DFT results

* trigonal WTa2SiC4 (P3m1), (0001) in-plane biaxial strain of -1.6%: HSEsol volume 12.3 Å³/atom
* GeSiC (Imm2): HSE volume 14.2 Å³/atom
* orthorhombic Ir2CaGe2 (Fmmm): DFT-LDA density of states within about 0.4 eV of the Fermi level 0.301 states/eV per atom
* monoclinic HgSn2Pb2S5 (Cm), (010) in-plane biaxial strain of +0.75%: r²SCAN calculated band gap 0.82 eV
* orthorhombic Sc4OSe3 (Cmmm), cell parameters taken from Sc4CSe3: GGA-PBEsol (remark: doubtful) resistivity at 300 K 112.4 μΩ cm
* cubic Rh3V (Pm-3m): r²SCAN electron-phonon coupling constant λ 0.289, electrons' mean free path at 300 K 10.22 nm
* Pd2AgAs (Fm-3m): GGA-PBEsol bulk modulus 157 GPa
* orthorhombic RuTi2Si2 (Immm), (001) in-plane biaxial strain of -0.8%: r2SCAN+SOC density of states within about 0.2 eV of the Fermi level 0.596 states/eV per atom, energy relative to the unstrained cell 2.766 meV/atom, mean in-plane stress, positive in tension -3.850 GPa
* trigonal PtBaSeO6 (P312): GGA-PBEsol static dielectric constant 10.6
* hexagonal TlY2CsSe4 (P-6m2), uniaxial strain ε = +1% along [0001]: r²SCAN energy relative to the unstrained cell 0.604 meV/atom, uniaxial stress, positive in tension 0.631 GPa
* orthorhombic Be4Na4AsP3 (Imm2): r²SCAN mean electronic relative permittivity 6.660, long-wavelength refractive index (mean over directions) 2.581
* tetragonal GeSi2 (I4_1/amd), (001)-plane biaxial strain: +2.4%, cell clamped out of plane: HSE calculated band gap 0.88 eV
* Sc5Y3N8 (P4mm): GGA-PBEsol lowest optical phonon at the zone centre (negative if imaginary) 61.70 cm⁻¹
* NiB4 (R-3m), -2% biaxial strain in the (0001) plane: MACE-MPA-0 (machine-learned potential) energy relative to the unstrained cell 6.715 meV/atom, mean in-plane stress, positive in tension -7.334 GPa
* orthorhombic Y2SSe2 (Immm): PET-OMAD-S (machine-learned potential) bulk modulus 51 GPa
* trigonal ZnCd3S3Se (P3m1): r²SCAN lowest optical phonon at the zone centre (negative if imaginary) 29.75 cm⁻¹, mean lattice thermal conductivity at 300 K 5.137 W/(m K), lattice thermal conductivity across the c axis at 300 K 5.542 W/(m K), lattice thermal conductivity along the c axis at 300 K 4.327 W/(m K), mean lattice thermal conductivity at 300 K with a single isotope of each element 5.262 W/(m K)
* Y3Sb2Se (P-3m1): GGA-PBEsol (remark: without LO-TO splitting) highest zone-center phonon 188 cm-1
* trigonal SnZr2S2Se4 (P3m1): HSE06+D3(BJ) calculated smallest direct gap 1.586 eV, hole mass (harmonic mean over directions) 0.279 m_e
* tetragonal Fe2YSi2 (I4/mmm): PET-OMAD-S (machine-learned potential) elastic constant C44 88.12 GPa, Poisson's ratio (Hill average) 0.270, longitudinal speed of sound in a polycrystal 6.450 km/s, transverse speed of sound in a polycrystal 3.619 km/s, elastic Debye temperature 492.0 K
* monoclinic Cs2H2S (C2/c): GGA-PBEsol formation energy -0.66 eV/atom
* tetragonal InBa2O3F (P4/nmm), (001)-plane biaxial strain: +2%, cell clamped out of plane: PET-OMAD-S (machine-learned potential) energy relative to the unstrained cell 8.307 meV/atom, mean in-plane stress, positive in tension 3.675 GPa
* trigonal Ga3InSc2N6 (P-3m1), cell parameters taken from Sc2InAl3N6: GGA-PBEsol calculated band gap 1.40 eV
* cubic Li3Te (Pm-3m), cell parameters taken from Ag3Te: HISS+SOC (remark: doubtful) mean Fermi velocity 8.122 10⁵ m/s
* ScAlN2 (R3m), +2% biaxial strain in the (0001) plane: PET-OMAD-S (machine-learned potential) (remark: without LO-TO splitting) highest zone-center phonon 674 cm-1